First-principles data

With PBEsol, we obtain for Fe substituting for Ni (next to 3 B and 10 Ni) in Ni3B (P1) (1 in 24) a substitution energy of 0.27 eV.

Calculations on a Pb_{Bi} center in ZrPd₆Bi intermetallic (P4/mmm, tetragonal) (1 in 4) with PBEsol yield a density of states within about 0.4 eV of the Fermi energy of 0.369 states/eV per atom.

With rev-vdW-DF2, we obtain for a 2D form of GeP an electron affinity χ of 4.63 eV.

Calculations on Na₂SnGeF₄Br₂ (Pm, monoclinic) with rev-vdW-DF2 (remark: doubtful: it includes the strain energy of another functional's geometry) yield a NaSnF₂Br–NaGeF₂Br mixing energy (P21/m endmembers as reference) of 3.047 meV/atom.

With rVV10, we obtain for a V_{Te}× center (5-fold site) in β-TeI (C2/m, monoclinic) (24-atom cell, I-rich) a formation energy of 0.42 eV.

With HSE06, we obtain for the (100) surface of Ta3Al2 (P4/mbm) (17.3 Å film) (remark: doubtful: it includes the strain energy of another functional's geometry) an E_surf of 2.97 J/m^2.

Calculations on a S_{N} center in manganese tin nitride Mn₃SnN (Pm3̄m, cubic) (1 in 7) with PET-OMat-S (machine-learned potential) yield a substitution energy of 1.15 eV.

Calculations on Sc8RuCu2 (C2/m) with r2SCAN yield a lattice parameter along the a axis of 15.83 Å, a unit cell dimension b of 4.756 Å, a unit-cell parameter c of 6.268 Å, a ρ of 4.389 g cm⁻³, a mean nearest-neighbour distance of 2.611 Å and a β angle of the conventional unit cell of 109.5 degrees.

With PBEsol, we obtain for a (110)-oriented surface of La₂AgCu intermetallic (P4/mmm, tetragonal) (5.2 Å film) a density of states within about 0.2 eV of the Fermi energy of 1.577 states/eV per atom.

Calculations on the (11-20) surface of Mn2FeCo (R3m) (6.1 Å film) with MEAM (force field) yield an E_surf of 1.86 J/m^2.

Calculations on CdZnSiGeAs₄ (I4̄, tetragonal) with LDA yield a me* of 0.02 m₀.

Calculations on Ca₃Rh₈In intermetallic (Cm, monoclinic) with BEEF-vdW yield a density of states within about 0.4 eV of the Fermi energy of 1.041 states/eV per atom.